First-principles data

Compound & Space group & System & Method & Remark & Highest phonon wavenumber at q = 0 (without LO–TO splitting) [cm⁻¹] \\
\hline
Cu$_4$TiTe$_4$ & I$\bar{4}$2m & - & PET-OMAD-S (machine-learned potential) & without LO-TO splitting & 273 \\
YAl$_2$GaN$_4$ & Pmm2 & - & PET-OMAD-S (machine-learned potential) & without LO-TO splitting & 696 \\
Ba$_4$AgAs & P2/m & - & vdW-DF2 & without LO-TO splitting & 123 \\
Ti$_2$CrFe & Fm$\bar{3}$m & - & DFT (PBEsol) & without LO-TO splitting & 273 \\
Sn$_2$PtS$_3$Se$_3$ & P3m1 & +2.4% uniaxial strain along [0001], other dimensions held & PET-OMat-S+D3(BJ) (machine-learned potential) & without LO-TO splitting & 318 \\
TiAs$_2$O$_6$Br$_2$ & P$\bar{3}$ & - & rVV10 & doubtful: the cells may differ in a second way, such as a distortion that only some of them made, so their differences needn't come from the stated change; without LO-TO splitting & 877 \\
NiAgAl$_2$ & R3m & - & vdW-DF2 & without LO-TO splitting & 313 \\
Sr2AlNbO6 & Fm-3m & +4.5% uniaxial strain along [111] & DFT (PBEsol) & without LO-TO splitting & 809 \\
ordered In$_{0.8}$Al$_{0.2}$P$_{0.2}$Sb$_{0.8}$ & R3m & - & r2SCAN meta-GGA & without LO-TO splitting & 316 \\
CdAl$_2$Te$_4$ & P4/nbm & - & optPBE-vdW & without LO-TO splitting & 332 \\
Y$_3$MoRu$_4$ & P4/mmm & - & PET-OMat-S (machine-learned potential) & without LO-TO splitting & 223 \\
AuSeCl & P-1 & on the lattice of AuSCl & rVV10 & without LO-TO splitting & 314 \\
CdHgZnTe$_3$ & P3m1 & - & Stillinger-Weber (force field) & without LO-TO splitting & 263 \\
ordered In$_{0.25}$Al$_{0.75}$P$_{0.75}$As$_{0.25}$ & Amm2 & - & r2SCAN meta-GGA & without LO-TO splitting & 417 \\
AcScTeO$_6$ & P312 & +2% uniaxial strain along [0001], other dimensions held & r2SCAN meta-GGA & without LO-TO splitting & 686 \\
Y$_3$PdAg$_2$ & P4/mmm & at 0.5 GPa & HSE06 hybrid DFT & without LO-TO splitting & 157 \\
MgAl$_2$GeN$_4$ & I$\bar{4}$2m & - & DFT (PBEsol) & without LO-TO splitting & 716 \\
AgAuN$_4$Te$_2$ & P$\bar{1}$ & +0.75% uniaxial strain along [010] & r²SCAN+D3(BJ) & without LO-TO splitting & 2399 \\
B$_4$PAsSb$_2$ & Amm2 & -0.75% biaxial strain in the (010) plane & DFT (PBEsol) & without LO-TO splitting & 703 \\
NaZnSeH & R$\bar{3}$m & +1.5% biaxial strain in the (11-20) plane & DFT (PBEsol) & without LO-TO splitting & 1617 \\
NbIrTiAl & F-43m & - & HISS & not the ground state; without LO-TO splitting & 326 \\
WSTe & R3m & - & SevenNet-0+D3(BJ) (machine-learned potential) & without LO-TO splitting & 351 \\
InAl$_3$P$_3$Bi & P3m1 & at 1.5 GPa & DFT (PBEsol) & without LO-TO splitting & 438 \\
Cu$_3$Sn & P6$_3$/mmc & +1% biaxial strain in the (0001) plane & HSE06 hybrid DFT & without LO-TO splitting & 203 \\